DFT results

Within r²SCAN+rVV10, the ligand transfer F* + Al(CH3)3 → CH3* + AlF(CH3)2, which hands CH3 to a top Sn atom (originally bonded to 6 F) on SnF4 (001) (1.65 nm² cell) is found to have a zero-point correction to the transition-state energy (relative to the separated reactants) of 0.07 eV and a zero-point correction to the reaction energy (from the separated reactants to the separated products) of 0.05 eV.
Within r²SCAN+rVV10, the reaction Si-O + HBr → Si-Br + H-O of one molecule with one Si-O bond in porous low-k organosilicate glass (SiCOH) with two methyl groups per three Si atoms (simulated as Si27C18O45H54) (at one 1.62 Å bond picked as typical, with the attacked Si bonded to 3 O and 1 C, and the leaving O to 2 Si at an angle of 141° to the bond) (remark: the glass is a bond-switching model; rough, as the saddle's unstable mode wasn't resolved) is found to have a zero-point correction to the transition-state energy (relative to the free gas and the empty glass) of 0.12 eV.
The reaction Si-N + HF → Si-F + H-N of one molecule with one Si-N bond in Si2N2O with an amorphous structure (at one 1.75 Å bond picked as typical, with the attacked Si bonded to 4 N, and the leaving N to 3 Si at angles of 109° and 121° to the bond) was studied in r²SCAN+rVV10 (remark: a learned potential made the glass; the attacked bond doesn't fully break), where its zero-point correction to the transition-state energy (relative to the free gas and the empty glass) equals -0.02 eV and its zero-point correction to the reaction energy (from the free gas and the empty glass) equals 0.15 eV.
Within r²SCAN+rVV10, the reaction Al-O + NH3 → Al-NH2 + H-O of one molecule with one Al-O bond in Al2O3 with an amorphous structure (at one 1.91 Å bond picked as typical, with the attacked Al bonded to 5 O, and the leaving O to 4 Al at angles of 91°, 92° and 156° to the bond) (remark: a learned potential made the glass; other bonds change too; rough, as the saddle's unstable mode wasn't resolved; the attacked bond doesn't fully break) is found to have a zero-point correction to the transition-state energy (relative to the free gas and the empty glass) of 0.11 eV.
The reaction Si-O + H2O → Si-OH + H-O of one molecule with one Si-O bond in MgSiO3 with an amorphous structure (at one 1.6 Å bond picked for a low transition state, with the attacked Si bonded to 4 O, and the leaving O to 1 Si and 3 Mg at angles of 116°, 118° and 139° to the bond) was studied in r²SCAN+rVV10 (remark: a learned potential made the glass; other bonds change too; rough, as the saddle's unstable mode wasn't resolved; the attacked bond doesn't fully break; counted from a lower form of the glass), where its zero-point correction to the transition-state energy (relative to the free gas and the empty glass) equals 0.08 eV.
Within r²SCAN+rVV10, the reaction Si-OH + H2O → Si-OH + H2O of one molecule with one Si-OH bond in amorphous Si36O75H6 cell representing SiO2 with one OH per six silicon atoms (at one 1.62 Å bond picked for a low product, with the attacked Si bonded to 4 O, and the leaving O to 1 H and 1 Si at an angle of 116° to the bond) (remark: the glass is a bond-switching model; leaves out any barrier to the bond's final parting) is found to have a zero-point correction to the transition-state energy (relative to the free gas and the empty glass) of 0.03 eV.
The reaction Si-N + HF → Si-F + H-N of one molecule with one Si-N bond in silicon-rich hydrogenated amorphous silicon nitride (SiN:H) with 13% H (modelled as Si52N56H16) (at one 1.71 Å bond picked as typical, with the attacked Si bonded to 1 H and 3 N, and the leaving N to 3 Si at angles of 115° and 118° to the bond) was studied in r²SCAN+rVV10 (remark: the glass is a bond-switching model; rough, as the saddle's unstable mode wasn't resolved; the attacked bond doesn't fully break), where its zero-point correction to the transition-state energy (relative to the free gas and the empty glass) equals 0.09 eV.
Within r²SCAN+rVV10, the reaction O-SiMe2(NMe2)* + O3 → O-SiMe(NMe2)(CH2-OOOH)* (oxidant's insertion; following O-H* + SiMe2(NMe2)2 → O-SiMe2(NMe2)* + HNMe2; the grafted Si is bonded to one O of the surface) on α-cristobalite SiO2(101) with single silanols (one OH per surface Si) at 4.9 per nm² (1.63 nm² cell) is found to have a zero-point correction to the transition-state energy (relative to the separated reactants) of -0.14 eV and a zero-point correction to the reaction energy (from the separated reactants to the product) of 0.13 eV.
Within r²SCAN+rVV10, the reaction Zr-O + H2O → Zr-OH + H-O of one molecule with one Zr-O bond in amorphous ZrO2 (at one 2.05 Å bond picked as typical, with the attacked Zr bonded to 7 O, and the leaving O to 3 Zr at angles of 98° and 140° to the bond) (remark: a learned potential made the glass; other bonds change too; the attacked bond doesn't fully break) is found to have a zero-point correction to the transition-state energy (relative to the free gas and the empty glass) of 0.05 eV and a zero-point correction to the reaction energy (from the free gas and the empty glass) of 0.15 eV.
Within r²SCAN+rVV10, the reaction Si-Si + NH3 → Si-NH2 + H-Si of one molecule with one Si-Si bond in a-Si:H with 10 at.% H (H12Si108 model) (at one 2.48 Å bond picked for a low transition state, with the attacked Si bonded to 1 H and 3 Si, and the leaving Si to 4 Si at angles of 101°, 118° and 126° to the bond) (remark: a learned potential made the glass; some cells of the glass have a lower form; the highest of 2 saddles; rough, as the saddle's unstable mode wasn't resolved) is found to have a zero-point correction to the transition-state energy (relative to the free gas and the empty glass) of 0.10 eV.
Within r²SCAN+rVV10, the reaction F* + H2 → H* + HF on (111)-oriented TiN terminated by a full monolayer of fluorine instead of the next plane of nitrogen (0.93 nm² cell) is found to have a zero-point correction to the transition-state energy (relative to the separated reactants) of 0.11 eV.
Within r²SCAN+rVV10, the reaction Si-H + NH3 → Si-NH2 + H2 of one molecule with one Si-H bond in hydrogenated amorphous silicon carbide (SiC:H) with 42% H (modelled as Si40C44H60) (at one 1.5 Å bond picked for a low transition state, with the attacked Si bonded to 1 H and 3 C, and the leaving H to 1 Si) (remark: the glass is a bond-switching model; other bonds change too; rough, as the saddle's unstable mode wasn't resolved) is found to have a zero-point correction to the transition-state energy (relative to the free gas and the empty glass) of 0.11 eV.